At the r2SCAN with HSE06 band edges level, W_i in CuAu-ordered Ga0.5Al0.5As (P-4m2, No. 115) (ordered alloy, at the chemical-potential limit that minimizes the defect formation energy, μ_W = 0 eV referenced to the element) (remark: a lower state may be missing; an unsure finite-size correction; not checked against measurements) shows a formation energy with Fermi level at valence band top (charge +3) of 3.26 eV. According to r2SCAN with HSE06 band edges, Al_i in cubic boron arsenide (dopant-favourable growth limit, μ_Al − μ_Al(elemental) = -1.25 eV) (remark: a lower state may be missing; an unsure finite-size correction; not checked against measurements) has a formation energy with Fermi level at valence band top (charge +3) of 5.57 eV. At the r2SCAN with HSE06 band edges level, Ta_C in 4H-silicon carbide (site 2a, first shell 4 × Si at 1.89 Å on average, in the dopant's best-case growth limit, with Ta at -0.98 eV and C at -0.39 eV versus their elemental reference phases) (remark: not converged with the cell's size; not checked against measurements) shows a formation energy with Fermi level at valence band top (charge +2) of 6.41 eV, a formation energy with Fermi level at valence band top (charge +1) of 7.77 eV, a formation energy with Fermi level at valence band top (charge -1) of 13.18 eV and a formation energy with Fermi level in mid gap of 9.34 eV. At the r2SCAN with HSE06 band edges level, Ru_i in YAl3N4 (Cm, No. 8) (ordered alloy, at the chemical-potential limit that minimizes the defect formation energy, μ_Ru = 0 eV referenced to the element) (remark: a lower state may be missing; an unsure finite-size correction; not checked against measurements) shows a formation energy with Fermi level at valence band top (charge +5) of -2.21 eV and a formation energy with Fermi level at valence band top (charge +3) of -1.47 eV. According to r2SCAN with HSE06 band edges, Zn_Si in α-quartz silica (under the most favourable growth conditions for the dopant, Δμ_Zn = -2.3 eV and Δμ_Si = -6.86 eV relative to the elemental phases) (remark: not converged with the cell's size; an unsure finite-size correction; not checked against measurements) has a formation energy with Fermi level at valence band top (charge -2) of 11.05 eV. According to r2SCAN with HSE06 band edges, I_Ge in zincblende Ge0.5Si0.5 (under the most favourable growth conditions for the dopant, Δμ_I = -1.06 eV and Δμ_Ge = 0 eV relative to the elemental phases) (remark: not checked against measurements) has a formation energy with Fermi level at valence band top (charge +2) of 4.25 eV, a formation energy with Fermi level at valence band top (charge +1) of 4.59 eV, a formation energy with Fermi level at valence band top (charge 0) of 5.49 eV, a formation energy with Fermi level at valence band top (charge -1) of 6.54 eV, a formation energy with Fermi level at valence band top (charge -3) of 9.48 eV and a formation energy with Fermi level in mid gap of 5.14 eV. At the r2SCAN+rVV10 with HSE06 band edges level, Al_i in trigonal tellurium (P3121, No. 152) (dopant-favourable growth limit, μ_Al − μ_Al(elemental) = -1.34 eV) (remark: an unsure finite-size correction; a lower state may be missing; the defect may not keep this charge in a larger cell; not checked against measurements) shows a formation energy with Fermi level at valence band top (charge -2) of 3.65 eV. According to r2SCAN with HSE06 band edges, Mo_Al in alpha-alumina (under the most favourable growth conditions for the dopant, Δμ_Mo = 0 eV and Δμ_Al = -3.51 eV relative to the elemental phases) (remark: not checked against measurements) has a formation energy with Fermi level at valence band top (charge +2) of -4.13 eV, a formation energy with Fermi level at valence band top (charge +1) of -1.63 eV, a formation energy with Fermi level at valence band top (charge 0) of 1.98 eV, a formation energy with Fermi level at valence band top (charge -1) of 8.87 eV, a formation energy with Fermi level at valence band top (charge -2) of 16.78 eV and a formation energy with Fermi level at valence band top (charge -3) of 24.79 eV. At the r2SCAN+rVV10 with HSE06 band edges + a hydrogenic model with r2SCAN's band mass level, Gd_Cd in cadmoselite (cadmium selenide) (μ_Gd − μ_Gd(elemental) = 0 eV, μ_Cd − μ_Cd(elemental) = 0 eV) (remark: the guest's 4f shell is frozen; not checked against measurements) shows a formation energy with Fermi level at valence band top (charge 0) of -2.18 eV. At the r2SCAN with HSE06 band edges level, Fe_i in ordered Sc0.125Al0.875N (Cm, No. 8) (ordered alloy, at the chemical-potential limit that minimizes the defect formation energy, μ_Fe = 0 eV referenced to the element) (remark: a lower state may be missing; not checked against measurements) shows a formation energy with Fermi level at valence band top (charge +2) of -0.70 eV, a formation energy with Fermi level at valence band top (charge +1) of 1.94 eV, a formation energy with Fermi level at valence band top (charge 0) of 5.89 eV, a formation energy with Fermi level at valence band top (charge -1) of 10.72 eV, a formation energy with Fermi level at valence band top (charge -2) of 16.19 eV and a formation energy with Fermi level at valence band top (charge -3) of 22.35 eV. At the HSE06 hybrid DFT level, Au_Si in α-silicon nitride (at the 6c position, 4 × N at ⟨d⟩ = 1.74 Å, Δμ = 0 for every species exchanged, relative to its elemental phase) (remark: not checked against measurements) shows a formation energy with Fermi level at valence band top (charge -2) of 15.05 eV and a formation energy with Fermi level at valence band top (charge -3) of 18.63 eV. At the r2SCAN+rVV10 with HSE06 band edges level, B_Ga in cubic gallium antimonide (under the most favourable growth conditions for the dopant, Δμ_B = 0 eV and Δμ_Ga = -0.42 eV relative to the elemental phases) (remark: an unsure finite-size correction; not checked against measurements) shows a formation energy with Fermi level at valence band top (charge 0) of 1.40 eV and a formation energy with Fermi level in mid gap of 1.40 eV. According to r2SCAN+rVV10 with HSE06 band edges + a hydrogenic model with r2SCAN's band mass, Cl_i in zincblende indium antimonide (F-43m, No. 216) (dopant-favourable growth limit, μ_Cl − μ_Cl(elemental) = -1.81 eV) (remark: an unsure finite-size correction; a lower state may be missing; not checked against measurements) has a formation energy with Fermi level at valence band top (charge 0) of 1.83 eV. At the r2SCAN with HSE06 band edges level, Na_Li in ferroelectric lithium niobate (under the most favourable growth conditions for the dopant, Δμ_Na = -2.69 eV and Δμ_Li = -2.97 eV relative to the elemental phases) (remark: not checked against measurements) shows a formation energy with Fermi level at valence band top (charge +4) of -3.23 eV, a formation energy with Fermi level at valence band top (charge +3) of -2.37 eV, a formation energy with Fermi level at valence band top (charge 0) of 0.43 eV and a formation energy with Fermi level in mid gap of 0.43 eV. At the r2SCAN+rVV10 with HSE06 band edges level, K_Mo in 2H-molybdenum disulfide (under the most favourable growth conditions for the dopant, Δμ_K = -2.29 eV and Δμ_Mo = -2.79 eV relative to the elemental phases) (remark: not converged with the cell's size; not checked against measurements) shows a formation energy with Fermi level at valence band top (charge 0) of 6.87 eV and a formation energy with Fermi level at valence band top (charge -1) of 7.24 eV. At the HSE06 hybrid DFT level, Mo_Hf in polar orthorhombic hafnium oxide (Pca21, No. 29) (using elemental reference phases for the atomic chemical potentials) (remark: a hybrid suits this metal reservoir poorly; not checked against measurements) shows a formation energy with Fermi level at valence band top (charge -2) of 15.02 eV, a formation energy with Fermi level at valence band top (charge -3) of 20.46 eV and a formation energy with Fermi level at valence band top (charge -4) of 26.01 eV. At the r2SCAN with HSE06 band edges level, Cu_Sr in cubic strontium titanate (Pm-3m, No. 221) (under the most favourable growth conditions for the dopant, Δμ_Cu = -0.47 eV and Δμ_Sr = -6.15 eV relative to the elemental phases) (remark: not checked against measurements) shows a formation energy with Fermi level at valence band top (charge +1) of -0.15 eV, a formation energy with Fermi level at valence band top (charge 0) of 1.20 eV, a formation energy with Fermi level at valence band top (charge -1) of 3.50 eV and a formation energy with Fermi level in mid gap of 1.20 eV. At the r2SCAN with HSE06 band edges level, Cu_i in c-boron nitride (dopant-favourable growth limit, μ_Cu − μ_Cu(elemental) = 0 eV) (remark: a lower state may be missing; the defect may not keep this charge in a larger cell; an unsure finite-size correction; not checked against measurements) shows a formation energy with Fermi level at valence band top (charge +3) of 10.35 eV. At the r2SCAN with HSE06 band edges + a polaron self-interaction correction level, Mo on Ti's site in tetragonal BaTiO3 (P4mm) (in the growth that favours it most, with chemical potentials relative to the elements of 0 eV for Mo and -3.85 eV for Ti) (remark: the perfect host is probably unstable at 0 K; not checked against measurements) shows a formation energy with Fermi level at valence band top (charge +1) of -2.69 eV. According to r2SCAN with HSE06 band edges, Ni_Si in ordered Ge0.25Si0.75 (P-4m2, No. 115) (ordered alloy, Wyckoff position 1c coordinated by 4 Si atoms at 2.36 Å on average, in the growth limit that minimizes the defect formation energy, with Ni and Si chemical potentials of -1.05 and 0 eV referenced to the pure elements) (remark: the defect may not keep this charge in a larger cell; not checked against measurements) has a formation energy with Fermi level at valence band top (charge -2) of 4.53 eV. According to r2SCAN with HSE06 band edges + a hydrogenic model with r2SCAN's band mass, Ta_Sn in tetragonal rutile tin dioxide (under the most favourable growth conditions for the dopant, Δμ_Ta = -3.92 eV and Δμ_Sn = 0 eV relative to the elemental phases) (remark: not checked against measurements) has a formation energy with Fermi level at valence band top (charge 0) of 0.04 eV. At the r2SCAN with HSE06 band edges + a polaron self-interaction correction level, Cl_O in B-tantalum pentoxide (C2/c, No. 15) (2-fold Ta-coordinated 4e site, d_avg = 1.91 Å, growth conditions minimizing the formation energy, μ_Cl = -2.05 eV and μ_O = -4.21 eV with the elemental references set to zero) (remark: not converged with the cell's size; not checked against measurements) shows a formation energy with Fermi level at valence band top (charge 0) of 1.78 eV. According to r2SCAN with HSE06 band edges, As_Zn in zincblende zinc selenide (F-43m, No. 216) (under the most favourable growth conditions for the dopant, Δμ_As = 0 eV and Δμ_Zn = -1.47 eV relative to the elemental phases) (remark: not checked against measurements) has a formation energy with Fermi level at valence band top (charge +2) of 0.23 eV, a formation energy with Fermi level at valence band top (charge +1) of 0.32 eV, a formation energy with Fermi level at valence band top (charge 0) of 1.96 eV, a formation energy with Fermi level at valence band top (charge -1) of 4.11 eV, a formation energy with Fermi level at valence band top (charge -2) of 6.95 eV and a formation energy with Fermi level in mid gap of 1.53 eV. At the r2SCAN with HSE06 band edges level, As_i in orthorhombic tantalum(V) nitride (dopant-favourable growth limit, μ_As − μ_As(elemental) = 0 eV) (remark: a lower state may be missing; the defect may not keep this charge in a larger cell; not checked against measurements) shows a formation energy with Fermi level at valence band top (charge -2) of 8.55 eV.